{"compound": "Zr3Pt3Sb4", "space_group": "I-43d", "method": "HSE06", "calculated band gap [eV]": 1.1}
{"compound": "Mg2CdS3", "space_group": "Fdd2, No. 43", "method": "r2SCAN+rVV10", "calculated band gap [eV]": 3.1}